DFT results

Formula; System; Method; Remark; Result
CH3NH2(ads) → CH2NH2(ads) + H(ads) on the Ru(10-11) surface; -; harmonic transition-state theory on rev-vdW-DF2; this method missed its lab check on barriers; "log10 kf(200 °C) in s⁻¹ 7.4; log10 kf(300 °C) in s⁻¹ 8.2; log10 kf(400 °C) in s⁻¹ 8.8; log10 of the reverse rate coefficient in s⁻¹ per surface site at 300 °C, for unit coverages of the reacting species 4.5; log10 γ at 300 °C, γ = reaction probability per gas-surface collision 0.0"
SiHCl2(ads) → SiCl2(ads) + H(ads) on the Mo(110) surface; -; harmonic transition-state theory on optB88-vdW//rev-vdW-DF2; "the same calculation in rev-vdW-DF2 missed its lab check on barriers; further bonds break past the saddle"; "log10 kf(200 °C) in s⁻¹ 12.5; log10 kf(300 °C) in s⁻¹ 12.7; log10 kf(400 °C) in s⁻¹ 12.8; log10 of the reverse rate coefficient in s⁻¹ per surface site at 300 °C, for unit coverages of the reacting species 10.8"
CH3CH(CH2)OH(ads) → CH2CH(CH2)OH(ads) + H(ads) on the Ir(111) surface; -; harmonic transition-state theory on rev-vdW-DF2; this method missed its lab check on barriers; "log10 kf(200 °C) in s⁻¹ 7.5; log10 kf(300 °C) in s⁻¹ 8.4; log10 kf(400 °C) in s⁻¹ 9.0; log10 of the reverse rate coefficient in s⁻¹ per surface site at 300 °C, for unit coverages of the reacting species 5.3"
the reaction Rh(EtCp)(chd)* + O* → Rh(cyclo[C(CHCH3)CHCHCHCH])(chd)* + OH* on Rh(211); chd: 1,3-cyclohexadiene; harmonic transition-state theory on optB88-vdW//rev-vdW-DF2; the same calculation in rev-vdW-DF2 missed its lab check on barriers; "log10 of the forward rate constant in s⁻¹ at 200 °C, per site at unit coverages -12.1; log10 of the forward rate constant in s⁻¹ at 300 °C, per site at unit coverages -7.6; log10 of the forward rate constant in s⁻¹ at 400 °C, per site at unit coverages -4.4; log10 of the reverse rate coefficient in s⁻¹ per surface site at 300 °C, for unit coverages of the reacting species -20.0"
reaction Ta((CH3)3CN)(N(CH3)2)3* → Ta((CH3)3CN)(CH3NCH2)(N(CH3)2)2* + H* on Al-terminated Al3Ta(110); -; harmonic transition-state theory on r²SCAN+rVV10//rev-vdW-DF2; "the same calculation in rev-vdW-DF2 missed its lab check on barriers; the barrier may be too low, as DFT didn't follow the whole path"; "log10 kf(200 °C) in s⁻¹ -0.5; log10 kf(300 °C) in s⁻¹ 1.8; log10 kf(400 °C) in s⁻¹ 3.4; log10 of the reverse rate coefficient in s⁻¹ per surface site at 300 °C, for unit coverages of the reacting species 1.7; log10 γ at 300 °C, γ = reaction probability per gas-surface collision 0.0"
the reaction Al(N(CH3)2)(iPr-amd)* → Al(iPr-amd)* + N(CH3)2* on Al-terminated θ-CuAl2(001); iPr-amd: N,N'-diisopropylacetamidinate; harmonic transition-state theory on RPBE//rev-vdW-DF2; -; "log10 kf(200 °C) in s⁻¹ 1.5; log10 kf(300 °C) in s⁻¹ 3.3; log10 kf(400 °C) in s⁻¹ 4.6; log10 of the reverse rate coefficient in s⁻¹ per surface site at 300 °C, for unit coverages of the reacting species 13.1"
surface reaction SiI3OCH(CH3)2(ads) → SiI2OCH(CH3)2(ads) + I(ads) on C49-TiSi2(021) with Si termination (lattice parameters a < c < b); -; harmonic transition-state theory on r²SCAN+rVV10//rev-vdW-DF2; the same calculation in rev-vdW-DF2 missed its lab check on barriers; "log10 kf(200 °C) in s⁻¹ 11.7; log10 kf(300 °C) in s⁻¹ 11.9; log10 kf(400 °C) in s⁻¹ 12.0; log10 of the reverse rate coefficient in s⁻¹ per surface site at 300 °C, for unit coverages of the reacting species -2.6; log10 γ at 300 °C, γ = reaction probability per gas-surface collision -0.6"
the reaction Ta(NH)* → Ta* + NH* on N-terminated ε-TaN(10-11); -; harmonic transition-state theory on rev-vdW-DF2; "this method missed its lab check on barriers; the saddle has no imaginary mode on a rigid slab; the barrier may be far too high, as the path may not begin at the reactant's lowest pose"; "log10 kf(200 °C) in s⁻¹ 1.5; log10 kf(300 °C) in s⁻¹ 3.5; log10 kf(400 °C) in s⁻¹ 4.9; log10 of the reverse rate coefficient in s⁻¹ per surface site at 300 °C, for unit coverages of the reacting species 7.8"
CCHCH(O)CH2CC(ads) → CCCH2CH(O)CC(ads) + H(ads) on the W(110) surface; -; harmonic transition-state theory on optB88-vdW//rev-vdW-DF2; the same calculation in rev-vdW-DF2 missed its lab check on barriers; "log10 kf(200 °C) in s⁻¹ 4.9; log10 kf(300 °C) in s⁻¹ 6.4; log10 kf(400 °C) in s⁻¹ 7.5; log10 of the reverse rate coefficient in s⁻¹ per surface site at 300 °C, for unit coverages of the reacting species 4.5"
H transfer from adsorbed SiHI2 to the Ni/Si-terminated NiSi(010) surface (unit cell with b < a < c) to give SiI2* and H*; -; harmonic transition-state theory on r²SCAN+rVV10//rev-vdW-DF2; "the same calculation in rev-vdW-DF2 missed its lab check on barriers; a bond is so stretched that an adsorbate may be little more than its pieces; the barrier may be far too high, as the path may not begin at the reactant's lowest pose"; "log10 kf(200 °C) in s⁻¹ 10.8; log10 kf(300 °C) in s⁻¹ 11.2; log10 kf(400 °C) in s⁻¹ 11.5"